First-principles data

Formula; Case; Method; Cell parameter a [angstrom]; Crystal density [g cm⁻³]; Mean nearest-neighbor separation [angstrom]; Shortest bond length from W to its first coordination sphere [angstrom]; Maximum first-shell bond length around tungsten [angstrom]; ⟨ε⊥⟩ [%]; experiment
beta-tungsten; +1% uniaxial strain along [111]; r2SCAN; 5.066; 18.79; 2.605; 2.533; 3.124; -0.340; "unstrained W (β (A15, Cr3Si type), Pm-3n): density = 19.1 g/cm³ (pycnometric); unstrained W (β, cubic, Pm-3n): a = 5.04 Å"